Simulation summary

DFT (PBEsol) run on zinc-blende GaAs (F-43m), Se migration by the vacancy mechanism, path: the lowest for long-range travel, on As's site, paired with a vacancy of As, charge +2 (remark: the pair may not be bound; a rival form or path lies close; the same calculation in r2SCAN missed its lab check) finished: volume of migration, defined as +∂Em/∂p = 8.6 Å3, rate of change of the diffusion barrier with equibiaxial tensile strain in the (001) plane, lowest value over orientations = -130 meV/%, maximum ∂Em/∂ε_biax over orientations, (001) plane, tensile strain positive = 124 meV/%, minimum strain derivative of the migration barrier over orientations, uniaxial stress along [110] (tensile strain positive) = -99 meV/%, (∂Em/∂ε)_max over orientations, uniaxial stress along [110], tension positive = 61 meV/%
DFT (PBEsol) run on anatase (titanium dioxide), vacancy-mediated sulfur diffusion on the oxygen sublattice, path: the lowest for long-range travel, charge +2 (remark: a rival form or path lies close; not checked against measurements) finished: volume of migration, defined as +∂Em/∂p = 3.5 Å3, rate of change of the diffusion barrier with equibiaxial tensile strain in the (001) plane = 41 meV/%, minimum strain derivative of the migration barrier over orientations, uniaxial stress along [100] (tensile strain positive) = -39 meV/%, (∂Em/∂ε)_max over orientations, uniaxial stress along [100], tension positive = 73 meV/%
DFT (r2SCAN) run on hexagonal lanthanum oxide, gold hopping between interstitial positions, path: the lowest for long-range travel within one plane, charge +1 (remark: a rival form or path lies close; not checked against measurements) finished: volume of migration, defined as +∂Em/∂p = -5.8 Å3, rate of change of the diffusion barrier with equibiaxial tensile strain in the (001) plane = 17 meV/%, minimum strain derivative of the migration barrier over orientations, uniaxial stress along [100] (tensile strain positive) = -11 meV/%, (∂Em/∂ε)_max over orientations, uniaxial stress along [100], tension positive = 31 meV/%
hybrid DFT (HSE06) run on zinc oxide (ZnO), bromine hopping between interstitial positions, path: the lowest for long-range travel, charge -1 (remark: a rival form or path lies close; not checked against measurements) finished: volume of migration, defined as +∂Em/∂p = -5.4 Å3, rate of change of the diffusion barrier with equibiaxial tensile strain in the (001) plane = -35 meV/%, minimum strain derivative of the migration barrier over orientations, uniaxial stress along [100] (tensile strain positive) = -28 meV/%, (∂Em/∂ε)_max over orientations, uniaxial stress along [100], tension positive = 21 meV/%
DFT (r2SCAN) run on hcp titanium, helium hopping between interstitial positions, path: the lowest for long-range travel (remark: a rival form or path lies close; the same calculation in PBEsol missed its lab check) finished: volume of migration, defined as +∂Em/∂p = 0.1 Å3, rate of change of the diffusion barrier with equibiaxial tensile strain in the (001) plane = -27 meV/%, minimum strain derivative of the migration barrier over orientations, uniaxial stress along [100] (tensile strain positive) = -17 meV/%, (∂Em/∂ε)_max over orientations, uniaxial stress along [100], tension positive = 8 meV/%
DFT (PBEsol) run on theta-alumina, vacancy-mediated iron diffusion on the aluminum sublattice, path: the lowest for long-range travel along one line, charge -3 (remark: a rival form or path lies close; not checked against measurements) finished: volume of migration, defined as +∂Em/∂p = -3.1 Å3
DFT (PBEsol) run on cubic boron nitride (BN) (F-43m, cubic), germanium hopping between interstitial positions, path: the lowest for long-range travel, charge +2 (remark: a rival form or path lies close; not checked against measurements) finished: volume of migration, defined as +∂Em/∂p = 0.2 Å3, rate of change of the diffusion barrier with equibiaxial tensile strain in the (001) plane, lowest value over orientations = -52 meV/%, maximum ∂Em/∂ε_biax over orientations, (001) plane, tensile strain positive = 28 meV/%, minimum strain derivative of the migration barrier over orientations, uniaxial stress along [110] (tensile strain positive) = -327 meV/%, (∂Em/∂ε)_max over orientations, uniaxial stress along [110], tension positive = 274 meV/%
DFT (r2SCAN) run on magnesium oxide (MgO), cobalt hopping between interstitial positions, path: the lowest for long-range travel, charge +1 (remark: a rival form or path lies close; not checked against measurements) finished: volume of migration, defined as +∂Em/∂p = 0.7 Å3
DD-r²SCAN run on alpha-quartz germanium dioxide, vacancy-mediated sulfur diffusion on the oxygen sublattice, path: the lowest for long-range travel along one line, charge +2 (remark: a rival form or path lies close; depends on the cell's size; not checked against measurements) finished: volume of migration, defined as +∂Em/∂p = -8.8 Å3, rate of change of the diffusion barrier with equibiaxial tensile strain in the (001) plane = -33 meV/%, minimum strain derivative of the migration barrier over orientations, uniaxial stress along [100] (tensile strain positive) = -124 meV/%, (∂Em/∂ε)_max over orientations, uniaxial stress along [100], tension positive = 70 meV/%
hybrid DFT (HSE06) run on cubic diamond (carbon), vacancy-mediated nitrogen diffusion on the carbon sublattice, path: the lowest for long-range travel, charge -1 (remark: a change of spin could lower the barrier; a rival form or path lies close; the same calculation in r2SCAN missed its lab check) finished: volume of migration, defined as +∂Em/∂p = 0.1 Å3, rate of change of the diffusion barrier with equibiaxial tensile strain in the (001) plane, lowest value over orientations = -175 meV/%, maximum ∂Em/∂ε_biax over orientations, (001) plane, tensile strain positive = 82 meV/%, minimum strain derivative of the migration barrier over orientations, uniaxial stress along [110] (tensile strain positive) = -343 meV/%, (∂Em/∂ε)_max over orientations, uniaxial stress along [110], tension positive = 169 meV/%
DFT (r2SCAN) run on rhombohedral lanthanum aluminate (R-3c, rhombohedral), gallium hopping between interstitial positions, path: the lowest for long-range travel along one line, charge +3 (remark: rough, as the host's stress is far from linear; a rival form or path lies close; not checked against measurements) finished: volume of migration, defined as +∂Em/∂p = 5.7 Å3, rate of change of the diffusion barrier with equibiaxial tensile strain in the (001) plane = -253 meV/%, minimum strain derivative of the migration barrier over orientations, uniaxial stress along [100] (tensile strain positive) = -302 meV/%, (∂Em/∂ε)_max over orientations, uniaxial stress along [100], tension positive = 120 meV/%
hybrid DFT (HSE06) run on CuAu-I ordered InGaAs2 (P-4m2), He migration by the interstitial mechanism, an ordered alloy, path: the lowest for long-range travel within one plane, charge 0 (remark: a rival form or path lies close; not checked against measurements) finished: volume of migration, defined as +∂Em/∂p = 2.2 Å3, rate of change of the diffusion barrier with equibiaxial tensile strain in the (001) plane = -11 meV/%, smallest (signed) strain coefficient of the migration barrier over all orientations, uniaxial tension along tetragonal [100] = -21 meV/%, largest (most positive) strain coefficient of the migration barrier over all orientations, uniaxial tension along tetragonal [100] = 10 meV/%
RPBE run on rocksalt tantalum carbide (Fm-3m, cubic), vacancy-mediated zirconium diffusion on the tantalum sublattice, path: the lowest for long-range travel (remark: a rival form or path lies close; not checked against measurements) finished: volume of migration, defined as +∂Em/∂p = 8.4 Å3, rate of change of the diffusion barrier with equibiaxial tensile strain in the (001) plane, lowest value over orientations = -457 meV/%, maximum ∂Em/∂ε_biax over orientations, (001) plane, tensile strain positive = -173 meV/%, minimum strain derivative of the migration barrier over orientations, uniaxial stress along [100] (tensile strain positive) = -194 meV/%, (∂Em/∂ε)_max over orientations, uniaxial stress along [100], tension positive = 47 meV/%
hybrid DFT (HSE06) run on gallium phosphide (GaP), gold hopping between interstitial positions, path: the lowest for long-range travel, charge +1 (remark: a rival form or path lies close; not checked against measurements) finished: volume of migration, defined as +∂Em/∂p = -1.2 Å3, rate of change of the diffusion barrier with equibiaxial tensile strain in the (001) plane, lowest value over orientations = -3 meV/%, maximum ∂Em/∂ε_biax over orientations, (001) plane, tensile strain positive = 13 meV/%, minimum strain derivative of the migration barrier over orientations, uniaxial stress along [110] (tensile strain positive) = -53 meV/%, (∂Em/∂ε)_max over orientations, uniaxial stress along [110], tension positive = 50 meV/%
RPBE run on nickel (Ni), vacancy-mediated germanium diffusion on the nickel sublattice, path: the lowest for long-range travel (remark: this method missed its lab check) finished: volume of migration, defined as +∂Em/∂p = 2.0 Å3, rate of change of the diffusion barrier with equibiaxial tensile strain in the (111) plane, lowest value over orientations = -37 meV/%, maximum ∂Em/∂ε_biax over orientations, (111) plane, tensile strain positive = -19 meV/%, minimum strain derivative of the migration barrier over orientations, uniaxial stress along [100] (tensile strain positive) = -72 meV/%, (∂Em/∂ε)_max over orientations, uniaxial stress along [100], tension positive = 26 meV/%
RPBE run on W (Im-3m), Pd migration by the vacancy mechanism, path: the lowest for long-range travel, on W's site, paired with a vacancy of W (remark: the same calculation in PBEsol missed its lab check) finished: volume of migration, defined as +∂Em/∂p = 1.1 Å3, rate of change of the diffusion barrier with equibiaxial tensile strain in the (110) plane, lowest value over orientations = -98 meV/%, maximum ∂Em/∂ε_biax over orientations, (110) plane, tensile strain positive = 49 meV/%, strain coefficient of the migration energy under uniaxial tension along [100] = -9 meV/%